r2SCAN+rVV10 gives Ca3N (P63/mcm) a mean atoms-in-molecules (AIM) basin volume for Ca of 27.3 Å3 and a mean atoms-in-molecules (AIM) basin volume for N of 22.7 Å3.
r2SCAN meta-GGA gives Hf3Au2 (I4/mmm) an E$_{form}$ of -0.4 eV atom⁻¹.
r2SCAN+U shifted to the HSE06 gap gives monoclinic Bi$_{4}$Al$_{7}$CrO$_{18}$ (P2, No. 3) a refractive index n along [010] at λ = 589 nm of 1.99, a RI at 589 nm (close to the ab-plane normal) of 2.01 and an index of refraction at 7° to the a-axis for a wavelength of 589 nm of 2.02.
r2SCAN meta-GGA gives Y4ScS7 (Cm) a density of states at the Fermi level of 0.12 per eV per atom.
HSE06 hybrid DFT gives LiSr2RuN4 (P21/m) a calculated lowest direct bandgap of 0.91 eV.
HSE06 hybrid DFT gives monoclinic SrInTaO$_{5}$ (C2/c, No. 15) a calculated lowest direct bandgap of 4.39 eV, a calculated band gap including spin-orbit coupling of 4.36 eV and a calculated direct band gap with SOC of 4.39 eV.
r2SCAN shifted to the HSE06 gap gives tetragonal CsIrO$_{4}$ (I4$_{1}$/a, No. 88) a refractive index in the long-wavelength limit of 1.91, an electronic contribution to the dielectric constant of 3.66, a real refractive index (589 nm) of 2.04, a Δn (long-wavelength limit) of 0.014, a birefringence at 589 nm of 0.033 and a photon energy hν at the 1 per micron onset of direct absorption of 2.35 eV.
HSE06 hybrid DFT gives trigonal Cs$_{3}$KRu$_{2}$O$_{8}$ (P$\bar{3}$m1, No. 164) a largest absolute integrated magnetization in any Ru atomic sphere of 0.81 Bohr magnetons and a largest absolute integrated magnetization in any O atomic sphere of 0.18 Bohr magnetons.
r2SCAN+rVV10 predicts that rhombohedral Sc$_{3}$In$_{3}$ZrSe$_{8}$ (R$\bar{3}$m, No. 166) has a ratio of bulk to shear moduli (K/G) of 1.46, a longitudinal sound velocity of 3.87 km/s, a transverse sound velocity of 2.32 km/s, an average sound velocity of 2.56 km/s, a Debye temperature T$_{D}$ of 257 K and a κ$_{L}$,min of 0.54 W/m·K.
r2SCAN+U gives orthorhombic CrO(SO$_{4}$) (Pnma, No. 62) a chromium 3d occupation number per atom of 4.0, a normalized first moment of the occupied Cr 3d projected density of states about E$_{F}$ of -3.91 eV, a sulfur 3p occupation number per atom of 1.2, a normalized first moment of the occupied S 3p projected density of states about E$_{F}$ of -7.83 eV, an oxygen 2p occupation number per atom of 4.8 and a normalized first moment of the occupied O 2p projected density of states about E$_{F}$ of -4.33 eV.
r2SCAN meta-GGA predicts that In5Te (Cm) has an indium 5s density of states at the Fermi energy per eV per indium atom of 0.085, an indium 5p density of states at the Fermi energy per eV per indium atom of 0.35, a tellurium 5s density of states at the Fermi energy per eV per tellurium atom of 0.034 and a tellurium 5p density of states at the Fermi energy per eV per tellurium atom of 0.22.
r2SCAN meta-GGA predicts that orthorhombic La$_{2}$Ir$_{5}$Cu$_{5}$ (Pmmm, No. 47) has an interband ε$_{2}$ at 3 eV of 13 and an interband ε$_{2}$ at 5 eV of 7.4.
r2SCAN+rVV10 predicts that tetragonal FrGdSe$_{4}$ (P4/nbm, No. 125) has a formation energy relative to the convex hull of 0.0 meV per atom, a crystal density of 6.39 g/cm^3 and a spin-orbit-corrected formation energy per atom of -1.347 eV atom⁻¹.
r2SCAN meta-GGA gives ZrNbAu (P4/nmm) an interband ε$_{2}$ at 3 eV of 21 and an interband ε$_{2}$ at 5 eV of 12.
r2SCAN meta-GGA predicts that cubic Co$_{7}$Al (Fm$\bar{3}$m, No. 225) has a relative change in magnetic moment per unit volumetric strain, (dM/M)/(dV/V) of 0.46 and a B of 196 GPa.
r2SCAN meta-GGA predicts that hexagonal Gd$_{3}$MnGaS$_{7}$ (P6$_{3}$, No. 173) has an effective mass of electrons in the (001) plane of 49 m₀ and an effective mass of electrons along the crystallographic c axis of 1.7 m₀.
r2SCAN meta-GGA predicts that La2Ni2Cu3 (C2/m) has a resistivity–mean free path product along the worst axis of 45.7 ×10⁻¹⁶ Ω m².
r2SCAN+U shifted to the HSE06 gap gives trigonal PbMnTeO$_{6}$ (P312, No. 149) a refractive index in the long-wavelength limit of 2.21, an electronic contribution to the dielectric constant of 4.91, a real refractive index (589 nm) of 2.33, a Δn (long-wavelength limit) of 0.058, a birefringence at 589 nm of 0.061 and an Abbe number of 12.
r2SCAN meta-GGA gives orthorhombic Y$_{6}$CoCu$_{5}$ (Immm, No. 71) a largest spin magnetic moment in an atom-centered sphere of 1.56 Bohr magnetons.
r2SCAN shifted to the HSE06 gap+SOC predicts that Ba4BiAsO (I4mm) has a refractive index in the long-wavelength limit of 2.90, an electronic contribution to the dielectric constant of 8.44, a real refractive index (589 nm) of 3.44, a Δn (long-wavelength limit) of 0.081, a birefringence at 589 nm of 0.228 and a photon energy hν at the 1 per micron onset of direct absorption of 0.85 eV.
r2SCAN+U gives orthorhombic tetracalcium aluminoferrite (Ca$_{2}$FeAlO$_{5}$) (Pnma, No. 62) a magnetization M of 0.0 μ_B/atom.
r2SCAN+rVV10 predicts that triclinic C$_{20}$H$_{16}$Cu$_{2}$N$_{4}$O$_{21}$V$_{8}$ (P$\bar{1}$, No. 2) has a copper electric field gradient (V$_{zz}$) of -10.4 ×10²¹ V/m², an EFG asymmetry parameter η at the Cu site of 0.13, a size of the Cu NMR quadrupolar coupling C$_{Q}$ of 55.6 MHz and a highest nuclear quadrupole resonance frequency of copper of 27.9 MHz.
r2SCAN meta-GGA predicts that hexagonal Nd$_{3}$AgSiS$_{7}$ (P6$_{3}$, No. 173) has an effective mass of electrons in the (001) plane of 1.5 m₀ and an effective mass of electrons along the crystallographic c axis of 0.59 m₀.
r2SCAN meta-GGA gives orthorhombic Sr$_{2}$Ir$_{3}$Ge$_{5}$ (Ibam, No. 72) an interband ε$_{2}$ at 0.5 eV of 64, an interband ε$_{2}$ at 0.75 eV of 36, an interband ε$_{2}$ at 1 eV of 24, an interband ε$_{2}$ at 1.25 eV of 20, an interband ε$_{2}$ at 1.5 eV of 22 and an interband ε$_{2}$ at 2 eV of 15.